According to r2SCAN+rVV10 shifted to the HSE06 gap, C<sub>7</sub>H<sub>5</sub>Cl<sub>3</sub>O (space group P2<sub>1</sub>/c, #14) has a direct optical absorption onset E<sub>onset</sub> at 1 μm⁻¹ of 4.95 eV, a calculated optical absorption onset relative to E<sub>g</sub> of 0.00 eV, a direct optical absorption onset E<sub>onset</sub> at 10 μm⁻¹ of 5.01 eV, an optical absorption coefficient for vertical transitions at a wavelength of 589 nm of 0.00 per μm and a theoretical maximum power conversion efficiency of a 0.5 μm thick solar cell from direct absorption of 0.0 %.
According to DFT (r2SCAN), YAu<sub>2</sub>Cd (space group Fm-3m, #225) has an ε<sub>1</sub> at 633 nm of -13 and an imaginary part of the relative permittivity at 633 nm of 6.4.
According to DFT (r2SCAN), BaSrZnGe (space group F-43m, #216) has a bulk modulus K of 32 GPa.
According to DFT (r2SCAN), Ti<sub>2</sub>P (space group P-62m, #189) has a bulk modulus K of 166 GPa.
According to DFT (r2SCAN), ScZr2Ag6 (space group R-3m) has a bulk resistivity times mean free path along the axis where the product is largest of 15.4 ×10⁻¹⁶ Ω m².
According to r2SCAN+rVV10, ordered KSe<sub>0.5</sub>S<sub>2.5</sub> (space group P1, #1) has an effective mass of electrons of 1.40 m_0.
At the r2SCAN+rVV10 level, C<sub>16</sub>H<sub>6</sub>AuCuF<sub>10</sub>N<sub>2</sub> (space group P1, #1) shows a formation energy relative to the convex hull of 397 meV atom⁻¹, a cohesive energy of 5.02 eV atom⁻¹, a theoretical density of 2.78 g/cm³ and a formation enthalpy with spin-orbit coupling of -0.472 eV atom⁻¹.
According to DFT (r2SCAN), NdTmS3 (space group P21/m) has a mean atomic volume of 23 Å3/atom.